* HgAs2S4 (C2/m): r²SCAN+rVV10 mean Bader basin volume (Hg) 23.4 Å³, mean Bader basin volume (As) 17.7 Å³, mean Bader basin volume (S) 24.7 Å³
* Sr$_{5}$(AsO$_{4}$)$_{3}$F apatite: r²SCAN mean Bader basin volume (Sr) 17.0 Å³, mean Bader basin volume (As) 7.8 Å³, mean Bader basin volume (O) 16.2 Å³, mean Bader basin volume (F) 19.3 Å³
* Pd$_{3}$AgZn$_{12}$ (No. 123): r²SCAN mean Bader basin volume (Pd) 17.6 Å³, mean Bader basin volume (Ag) 17.6 Å³, mean Bader basin volume (Zn) 12.9 Å³
* Ba$_{8}$Ag$_{2}$Au$_{3}$ (No. 65): r²SCAN mean Bader basin volume (Ba) 35.5 Å³, mean Bader basin volume (Ag) 52.5 Å³, mean Bader basin volume (Au) 44.7 Å³